First-principles data

Task: estimate the HSE06 ΔSCF on r2SCAN+rVV10 geometries result for a Fe atom (in C4FeO4; bonded to 4 C, and to N of the surface) of the adsorbed product of the step Fe(CO)5 → Fe(CO)4* + CO on β-Si$_3$N$_4$(0001) slab terminated by 6.0 NH$_2$ and 6.0 NH per square nanometer of surface (coverage 0.67 × 10¹⁴ cm⁻²) (remark: not checked against measurements; the product may have lower forms; less sure, as electrons probably drifted into a level that the hole pulls down; less sure for a transition metal in a compound).
Answer: Fe 2p3/2 XPS peak shift in binding energy, referenced to Fe with 5 bonded C neighbours in Fe(CO)$_5$ vapour -2.95 eV